Within DD-PBE0 on HSE06 geometries, a complex of a P atom occupying a Si lattice site and a P atom occupying a Si lattice site (P_Si–P_Si) in zircon (ZrSiO4) (charge +1, spin 1/2, about Cs symmetry, nucleus: P with 4 O at 1.53 to 1.55 Å, part of the defect, 3.02 Å from the atom with the most spin) (remark: this charge is never the stable one) is found to have a Voronoi atomic spin population ρ of 0.000 electrons.
A Nb atom occupying a Cu lattice site (Nb_Cu) in copper dialuminide (I4/mcm) (Δμi ≤ 0 and vacancy E_f ≥ 0 as the only bounds on the rich limits, no limits from other compounds) was studied in optB86b-vdW on r2SCAN geometries (remark: not checked against measurements), where its solution energy of Nb under Cu-rich conditions, relative to bulk Nb equals 1.67 eV and its solution energy of Nb under Al-rich conditions, relative to bulk Nb equals 1.19 eV.